HSE06-D3//r2SCAN+rVV10 run on OH adsorbate on Si(110) with a complete Si–H termination layer, coverage 0.80 × 10¹⁴ cm⁻², molecular state (remark: not checked against measurements; a bond of the surface opens) finished: ΔE_ads (negative means binding) = -2.12 eV
r2SCAN-D4//PBE0-D3(BJ) run on the gas-phase reaction SbF3 + NH3 → SbF2(NH2) + HF (remark: not checked against measurements) finished: enthalpy change of the reaction at 298 K = 65.3 kJ mol⁻¹
r²SCAN run on amorphous InGaZnO4 quenched at 270 K/ps, In atom (bonded to 5 O; to 6 O without the defect; 3.46 Å from the defect) at an O vacancy holding two H (charge +2; as one H on metal and a hydroxyl; the missing O was bonded to 2 In and 1 Ga; nearest metals Ga at 1.8 Å, In at 2.4 Å, Zn at 2.9 Å, In at 3.0 Å and In at 3.7 Å) (remark: not checked against measurements; a learned potential made the glass; without the cell's charged background, about 0.2 eV higher per unit of positive charge; with the core hole its sign may differ) finished: ΔE_B(In 1s, initial state) with respect to the pristine-film In average = 0.30 eV, initial-state indium 1s core-electron binding energy minus that of the same atom without the defect = 0.22 eV
optB88-vdW//r2SCAN+rVV10 run on amorphous WO3 with an OH density of 4.1 nm⁻², as a model of native W oxide, bis(dimethylamino)dimethylsilane adsorbed, 1.46 nm² supercell (remark: not checked against measurements; one patch of a glass that a learned potential made) finished: molecular E_ads, negative for exothermic adsorption = -1.40 eV
PBEsol at r2SCAN's lattice run on monoclinic ZrO2, nearest-neighbor C_{O}–Mg_{Zr} pair, charge +2, at a 3-fold site of O, C1 symmetry, local vibrational mode: the 2nd highest of 3, mainly a stretch of O-C (remark: its lab check passed, but had no case like this) finished: harmonic vibrational wavenumber = 1108 cm^-1
r2SCAN+rVV10 run on amorphous HfO2 with a surface OH density of 6.7 nm⁻², I atom (bonded to Hf; accepting an H bond from O; one of 3 alike) of intact adsorbed HfI4, coverage 0.84 × 10¹⁴ cm⁻² (remark: one small patch, and a learned potential made the glass) finished: iodine–hafnium bond length = 2.83 Å, acceptor···H separation in the H bond accepted from O–H = 2.83 Å, Δz above the uppermost heavy atom of the adsorbate-free surface = 0.6 Å
ωB97M-V//ωB97X-D3(BJ) run on POBr⁻(g) → PBr⁻(g) + O(g) (remark: not checked against measurements) finished: dissociation energy at 0 K = 6.70 eV
r2SCAN ΔSCF on r2SCAN+rVV10 geometries run on bare Cu(111), C atom (bonded to 3 H and O) of intact adsorbed SiMe3(OMe), coverage 1.14 per nm² (remark: its lab check passed, but had no case like this) finished: C 1s core-electron binding energy (CEBE) from E_F on a scale anchored to one measured line = 286.19 eV
PW6B95-D3(BJ)//ωB97X-D3(BJ) run on the gas-phase abstraction RhCl(CO)2 + SiH3 → Rh(CO)2 + SiH3Cl (remark: the same calculation in ωB97M-V missed its lab check on transition metals' reaction enthalpies) finished: ΔH of reaction at 298 K = -102.9 kJ mol⁻¹
CCSD(T)//PBE0-D3(BJ) run on the gas-phase reaction Sn(tBu)(NMe2)3 + NH3 → Sn(NH2)(NMe2)3 + isobutane (remark: not checked against measurements; the barrier from the reactants' complex may be much higher) finished: Δ‡H (one step, 298 K, from separated reactants) = 194.7 kJ mol⁻¹
scalar-relativistic PBE0 run on B + Ar system (two neutral atoms in free space), lowest potential curve found, separated-atom asymptote set to zero (remark: not checked against measurements) finished: interaction energy ΔE_int at 2.2 Å = 0.426 eV, interaction energy ΔE_int at 2.4 Å = 0.216 eV, interaction energy ΔE_int at 2.6 Å = 0.101 eV, interaction energy ΔE_int at 2.8 Å = 0.041 eV, interaction energy ΔE_int at 3 Å = 0.012 eV
B2GP-PLYP-D3(BJ)//ωB97X-D3(BJ) run on gas-phase dissociative electron attachment e⁻ + MoCpMe(CO)3 → MoMe(CO)3⁻ + Cp (remark: not checked against measurements) finished: thermochemical threshold at 0 K = 1.42 eV
B2GP-PLYP-D3(BJ)//ωB97X-D3(BJ) run on gas-phase EI fragmentation pathway GeF4(NH3) + e⁻ → [GeF4]⁺ + NH3 + 2e⁻ (remark: not checked against measurements) finished: thermochemical threshold at 0 K = 15.63 eV
PBEsol on HSE06 geometries run on rutile (TiO2), Cu_{Ti}, charge +2, spin 5/2, about C1 symmetry, nucleus: Cu with 6 O at 1.95 to 1.97 Å, part of the defect and with the most spin (remark: not checked against measurements; a lower, rearranged state exists; not a gapped ground state in this method) finished: copper-63 quadrupolar coupling constant = 8.90 MHz
ωB97M-V//r2SCAN+rVV10 run on adsorbed XeF2 on β-Si3N4(0001) with surface densities of 6.0 nm⁻² NH2 and 6.0 nm⁻² NH, coverage 0.67 per nm², reacted: split into Xe (unbound), F (unbound) and F (on Si), 2 Xe-F bonds opened (remark: not checked against measurements) finished: reaction energy for chemisorption from the gas, with reaction at the surface (negative = exothermic) = -3.15 eV
r2SCAN+rVV10 run on silanol-terminated alpha-cristobalite SiO2 (101) surface, 4.9 OH nm⁻², all single silanols, etch step (*NH)2(*O)SiF + HF(g) + HF(g) → (*NH)(*O)SiF2···*NH2 + HF(g) (HF adding across the Si-N back bond, with a second HF as the proton's relay; NH in place of two of the site's O neighbours), 1.63 nm² surface cell (remark: not checked against measurements) finished: co-adsorption energy of both molecules before reaction (negative if bound) = -1.14 eV, reaction energy from the separated reactants to the separated products = -0.39 eV, reaction energy from the separated reactants to the separated products, at the best site found = -0.61 eV, E(adsorbed products) − E(separated reactants) = -1.07 eV
PBE0-D3(BJ)/SMD//B3LYP-D4 run on reaction of Ge(OH)3-OH with H3PO4 in water that breaks the Ge-O bond, 3 extra explicit H2O, [etchant] = 1 M, associative alternative to the lowest pathway found (remark: this method missed its lab check) finished: free energy of activation ΔG_act (25 °C, max. rise from reactants or any prior minimum) = 40.9 kJ mol⁻¹
PBE0-D4//rev-vdW-DF2 run on the sublimation 1/2 Cu2(iPr-amd)2(s) → CuC8H17N2(g), molecular crystal, space group C2/c, 4 formula units per primitive cell (remark: the same calculation in rev-vdW-DF2 missed its lab check on differences between like compounds) finished: static sublimation energy without vibrational contributions = 274.9 kJ mol⁻¹, subl. enthalpy (298 K) = 267.2 kJ mol⁻¹
r2SCAN+rVV10 run on antipolar o-ZrO2 (Pbca) with Si substituted at 6.25% of the cation sites, in-plane lattice fixed to the polar phase's (111) plane at +3% biaxial strain, most stable orientation of this phase, one Zr30Si2O64 special quasirandom structure finished: mean Bader net atomic charge on silicon = 3.28 e, mean Bader net atomic charge on zirconium = 2.69 e, mean Bader net atomic charge on oxygen = -1.36 e
transition-state theory on HSE06-D3(BJ)//r2SCAN+rVV10 run on fluorinated α-phase Al2O3(0001) with 15.3 F per square nanometre, ligand transfer F* + GeCl4 → Cl* + GeFCl3, which hands Cl to a top Al atom (originally bonded to 3 O and 3 F), 1.37 nm² surface cell (remark: r2SCAN+rVV10 missed its lab check on barriers; a lower path may exist; a surface atom is also pulled from its site) finished: log10 of the rate in s⁻¹ at which a free site reacts over the barrier with the gas at 1 Torr, 150 °C = -35.1, log10 of the rate in s⁻¹ at which a free site reacts over the barrier with the gas at 1 Torr, 250 °C = -28.1, log10 of the rate in s⁻¹ at which a free site reacts over the barrier with the gas at 1 Torr, 350 °C = -23.3, log10 of the unimolecular rate constant in s⁻¹ at 150 °C, adsorbed state to transition state = -28.5, log10 of the unimolecular rate constant in s⁻¹ at 250 °C, adsorbed state to transition state = -20.7, log10 of the unimolecular rate constant in s⁻¹ at 350 °C, adsorbed state to transition state = -15.3
transition-state theory on optB88-vdW//r2SCAN+rVV10 run on OH-covered Cu2O(100) (5.6 bridging OH per nm²), a model for native Cu oxide, reaction C4H9S* + H2O → BuSH + OH* at a full inhibitor layer of butanethiol (bound by BuSH + OH* → C4H9S* + H2O; 5.6 per nm²), 1.43 nm² periodic slab, gas held at 10 Pa (remark: r2SCAN+rVV10 missed its lab check on layers' densities and losses) finished: Arrhenius activation energy of the reaction from the adsorbed state at 250 °C = 1.94 eV, log10 k_fwd (k_fwd in s⁻¹, adsorbed reactant) at 250 °C = -9.0, log10 of the probability of reaction per gas-surface collision at 250 °C = -21.7
RPBE//rev-vdW-DF2 run on reaction Ru(Me-amd)* → Ru* + Me-amd* on Ru(10-15), Me-amd: N,N'-dimethylacetamidinate (remark: this method puts whole depositions too far uphill) finished: reaction energy for separately adsorbed reactants and products = -0.17 eV
r2SCAN-D4//ωB97X-D3(BJ) run on the gas-phase dissociative electron attachment e⁻ + GaMe(NEt2) → GaMe + NEt2⁻ (remark: not checked against measurements) finished: thermochemical threshold at 0 K = 0.94 eV
r2SCAN with HSE06 band edges run on wurtzite InN (P63mc, hexagonal), Ce_{In}, each chemical potential set to the energy per atom of the pure element (remark: an unsure finite-size correction; not checked against measurements) finished: formation energy for E_F in the middle of the band gap = -3.90 eV, favoured charge state with the Fermi energy at the middle of the band gap = 1 e
GGA-PBEsol run on rutile TiO2 with 1 Mg for Ti and 1 O vacancy in 8 formula units, lowest arrangement found, (110) film clamped to the lattice of MoO2, space group P1, the ideal rutile cell's axes a ≤ b (remark: the same calculation in PBEsol on the r2SCAN+rVV10 structure missed its lab check; for one orientation of the dopants) finished: a-axis high-frequency permittivity ε_∞ = 5.47, relative permittivity at optical frequencies for E ∥ b = 5.45, ε^∞_cc = 6.55
GGA-PBEsol run on Ir (Fm-3m), V on Ir's site at the 1/2⟨110⟩ 60° dislocation, Burgers vector 1/2⟨110⟩, line along ⟨110⟩, glide plane (111), one defect per 8.1 Å of line finished: d_NN(V) at the dislocation core = 2.58 Å, Löwdin atomic charge of V at the dislocation core = 0.28 e, core-centre distance of the minimum-energy site = 5.6 Å, excess Voronoi volume of its most stable site in the clean dislocation core = -3.2 %
GGA-PBEsol run on wz-AlN:Zn,Si with 8.33% Zn and 8.33% Si as percentages of all cation sites, (0001) film, equibiaxial strain 0%, one SQS realization (Al40Zn4Si4N48), single polarization domain (remark: not checked against measurements) finished: e33 = 1.48 C/m2, e31 = -0.61 C/m2, e15 = -0.34 C/m2, effective piezoelectric stress coefficient e31,f of a clamped film = -1.06 C/m2
r2SCAN+rVV10 run on ZrO2:Lu,Nb (3.12 and 3.12 cat%, respectively) in the monoclinic P21/c phase, zero external stress, random alloy modelled by one Zr30LuNbO64 SQS (remark: not checked against measurements) finished: energy referenced to the polar Pca21 structure = -32.7 meV per formula unit
harmonic transition-state theory on RPBE//rev-vdW-DF2 run on dissociation of adsorbed CHCHC(CHC)CHCH into adsorbed CHCHC(CHC)CHC and H on Ni(111) finished: log10 of the forward rate coefficient in s⁻¹ at 200 °C = 7.5, log10 of the forward rate coefficient in s⁻¹ at 300 °C = 8.5, log10 of the forward rate coefficient in s⁻¹ at 400 °C = 9.2, log10 k_b (s⁻¹ per site, unit coverages) at 300 °C = 8.0
RPBE//rev-vdW-DF2 run on Si2H6 on Br-covered, Si-terminated TiSi2(111) (C54 phase, Br coverage 8.8 nm⁻²), surface cell area 1.36 nm² (remark: the same calculation in rev-vdW-DF2 missed its lab check on clean surfaces; the surface itself rearranges; an adsorbed state may be short-lived; the layer has a lower arrangement that the search missed; may include a further rebuilding of the surface; the layer is metastable; it binds differently on the clean surface) finished: adsorption energy penalty vs. the clean surface (positive = weaker binding) = -0.05 eV
r2SCAN with HSE06 band edges run on alpha-TeO2 (P41212), F on O's site, with the pure elements as reservoirs (remark: not checked against measurements) finished: formation energy for E_F in the middle of the band gap = -0.96 eV, favoured charge state with the Fermi energy at the middle of the band gap = 1 e
r2SCAN+rVV10 run on clean (110) surface of molybdenum, reaction Ru(tmm)(CO)3 → Ru(tmm)(CO)2* + CO* (Ru(tmm)(CO)3 = tricarbonyl(trimethylenemethane)ruthenium) at a full inhibitor layer of trimethoxy(propyl)silane (bound by Si(nPr)(OMe)3 → SiC5H13O2* + CH2O* + ½ H2; 2.0 per nm²), less one molecule per cell,, 1.54 nm² supercell (remark: not checked against measurements; the inhibitors move aside, over an unknown barrier) finished: ΔE‡ relative to the separated reactants = -4.76 eV, E_a from the adsorbed state = 0.72 eV, inhibitor-induced shift in transition-state energy (inhibited minus uninhibited surface, each at its best site) = 0.59 eV, reaction energy before product desorption, relative to the separated reactants = -4.76 eV